DFT results

crystal, space group, system, functional, remark, result
ordered TiGe₁.₅Si₀.₅, Pmma, dilute P solute, r²SCAN, -, P solution energy E_sol -0.23 eV; ΔH_sol(P) at saturation 1.07 eV; lattice volume change per dissolved phosphorus atom 0.6 Å^3
Zr₂NbC₂, C2/m, -, r²SCAN, -, magnetic moment 0.00 Bohr magnetons per atom
Ba₁₅CaTi₂₄O₆₄, Cm, -, HSE06, -, calculated band gap including spin-orbit coupling 4.32 eV
Sr7Cu16FeO24, Cm, -, r²SCAN+U, without LO-TO splitting, top zone-centre optical mode 631 cm⁻¹
Sr₂GaSbO₆, I4/m, -, HSE06, -, formation energy -2.28 eV/atom
BaNiF₆, R3̄m, -, r²SCAN+U, -, magnetic moment 0.00 Bohr magnetons per atom
MgMnO3, R-3, "neutral Mg vacancy, Mg-rich", r²SCAN+U, -, formation energy E_f 8.88 eV
Sr₃ZnTa₂O₉, P3̄m1, -, HSE06, -, calculated smallest valence-to-conduction band separation at the same k-point 5.25 eV; density ρ 7.13 g/cc; energy relative to the most stable decomposition products -1 meV atom⁻¹
CdAu₂GeTeSe₃, Cm, (001)-oriented surface, r²SCAN, "on the first side of (001), next to Au", H₂ dissociation barrier starting from the gas-phase molecule at the r2SCAN level 0.433 eV; r²SCAN co-adsorption energy of adjacent H₂ fragments 0.18 eV; r2SCAN saddle-point energy for H₂ dissociation 0.43 eV
La₂HfSe₅, Pnma, -, r²SCAN, -, r2SCAN-calculated ε_inf 9.29
Li₉Nb₁₄S₂₈, P1̄, -, r²SCAN, -, formation energy -1.45 eV/atom
RbCu2Sb2, C2/m, "(100) surface, slab: large", the study of adsorption in HSE06 (starting from r²SCAN's structures), -, H₂O adsorption energy (HSE06) -0.51 eV; NH₃ adsorption energy (HSE06) -0.36 eV; E_ads(H₂O) − E_ads(NH₃) (HSE06) -0.146 eV
LaAl₂Ge₂, P3̄m1, (101̄1)-oriented surface, r²SCAN+rVV10, -, work function φ 3.38 eV
ZrNbTe₄, C2/m, -, r²SCAN+rVV10, -, formation energy -0.76 eV/atom
Pr₂BiTe, I4₁/amd, -, r²SCAN+rVV10, -, elongation ratio of the Wulff shape 1; flatness of the Wulff construction 1.004; weighted surface energy of the Wulff shape 0.60 J/m2; ΔEf (5 nm particle) -1.301 eV/atom; sphericity (Wulff construction) 0.81
Ti₂Ta₃Mo₄, P3̄m1, -, r²SCAN, 57% if the elements aren't told apart, area fraction of the dominant facet family in the Wulff shape 28.7 %